Computed values

Formula	Case	Method	Remark	Surface segregation energy from a substitutional site in bulk Rh, solute left at its as-cleaved site (negative if bound) [eV]
Si at the fcc Rh Σ5 (210)[001] symmetric tilt GB	one solute per 0.81 nm² of boundary area	r2SCAN	not checked against measurements; the host has moments that may be an artifact	-0.65